Computed values

r2SCAN+rVV10 gives a zinc-blende ZnTe(111)B/rhombohedral La2GeI2(0001) junction a work of separation of 0.241 J/m^2, a minimum distance across the interface d_min of 2.77 Å and an interface dipole potential of 1.02 eV. r2SCAN+rVV10 predicts that Pm-3m NiAl(110) on Cmc21 Sr2Nb2O7(010) (remark: this method failed a lab check: work of separation) has a work of separation of 1.20 J/m^2. r2SCAN+rVV10 gives a bcc V(110)/hexagonal MnBi(10-10) junction a work of separation of 2.98 J/m^2, a minimum distance across the interface d_min of 2.64 Å and a contact potential difference V_CPD of 0.482 eV. r2SCAN+rVV10 predicts that Pd(001) on Ga2O3(010) (β-gallia structure) (remark: this method failed a lab check: a work of adhesion's change between two substrates) has a work of separation of 1.83 J/m^2, a metal–substrate work of adhesion Wa (not exceeding 2σ_metal) of 1.83 J/m^2 and a Young's contact angle of 97.4 degrees. r2SCAN+rVV10 gives a tetragonal TiAl3(101)/tetragonal TiSb2(110) junction a work of separation of 2.53 J/m^2, a minimum distance across the interface d_min of 2.61 Å and a contact potential difference V_CPD of -0.353 eV. r2SCAN+rVV10 predicts that a fcc Cu(100)/ferroelectric orthorhombic ZrO2(100) junction (remark: this method failed a lab check: work of separation) has a work of separation of 1.14 J/m^2. r2SCAN+rVV10 predicts that I-42d CuGaS2(110) on Fm-3m MgO(100) has a work of separation of 0.427 J/m^2, a minimum distance across the interface d_min of 1.92 Å and an interface dipole potential of 1.24 eV. r2SCAN+rVV10 predicts that a body-centered tetragonal In(001)/cubic LaTe(100) junction has a work of separation of 1.28 J/m^2, a minimum distance across the interface d_min of 3.45 Å and a contact potential difference V_CPD of 1.19 eV. r2SCAN+rVV10 predicts that a trigonal BaSb2O6(11-20)/cubic CdS(100) junction has a work of separation of 1.17 J/m^2, a minimum distance across the interface d_min of 2.13 Å and an interface dipole potential of -1.06 eV. r2SCAN+rVV10 gives a fcc Pt(111)/orthorhombic Pd7Se4(010) junction a work of separation of 2.25 J/m^2, a minimum distance across the interface d_min of 2.45 Å and a contact potential difference V_CPD of 0.800 eV. r2SCAN+rVV10 gives W(110) in contact with NbC(001) (rock salt type) a work of separation of 3.96 J/m^2, a metal–substrate work of adhesion Wa (not exceeding 2σ_metal) of 3.96 J/m^2, a Young's contact angle of 89.4 degrees and a metal–substrate distance of 1.44 Å. r2SCAN+rVV10 predicts that a cuprite Cu2O(110)/hexagonal CaIn2P2(10-12) junction, lattice match 2 has a work of separation of 1.87 J/m^2, a minimum distance across the interface d_min of 2.13 Å and an interface dipole potential of -0.769 eV. r2SCAN+rVV10 predicts that Pnma PtGe(101) on P6/mmm VB2(10-11) has a work of separation of 2.53 J/m^2, a minimum distance across the interface d_min of 2.06 Å and a contact potential difference V_CPD of 0.256 eV. r2SCAN+rVV10 gives Fm-3m Ag(111) on R-3m RbLaS2(0001) (remark: this method failed a lab check: work of separation) a work of separation of 0.255 J/m^2. r2SCAN+rVV10 gives a trigonal ZrTe2(0001)/tetragonal TlAlF4(001) junction (remark: this method failed a lab check: work of separation) a work of separation of 0.197 J/m^2. r2SCAN+rVV10 predicts that a spinel ZnRh2O4(111)/hexagonal MoSe2(0001) junction has a work of separation of 1.13 J/m^2, a minimum distance across the interface d_min of 2.40 Å and an interface dipole potential of -0.723 eV.